Formula	Symmetry	Case	Method	Result	lab value
Ti2GaB	P63/mmc	-	PET-OMAD-S (machine-learned potential)	lowest zone-center optical phonon frequency (negative if imaginary) 85.92 cm^-1	-
PbF2	Fm-3m	at 2.5 GPa	PBE+D3(BJ)	lowest zone-center optical phonon frequency (negative if imaginary) 128.3 cm^-1; average electronic part of the relative permittivity 3.340; orientationally averaged refractive index in the long-wavelength limit 1.827; optical birefringence (extraordinary minus ordinary) 0.000	PbF2 (CaF2 type, Fm-3m) at ambient pressure: refractive index 1.767 (at 589 nm); PbF2 (fluorite, Fm-3m) at ambient pressure: electronic permittivity 2.9 (approximate value)
double perovskite Cs2AgInBr6	Fm-3m	-	PBE+D3	lowest zone-center optical phonon frequency (negative if imaginary) 28.53 cm^-1	-
cubic BZO	Pm-3m	4.5 GPa	PBE	lowest zone-center optical phonon frequency (negative if imaginary) 97.89 cm^-1; average electronic part of the relative permittivity 4.865; orientationally averaged refractive index in the long-wavelength limit 2.206; optical birefringence (extraordinary minus ordinary) 0.000	BaZrO3 (Pm-3m) at ambient pressure: electronic permittivity 4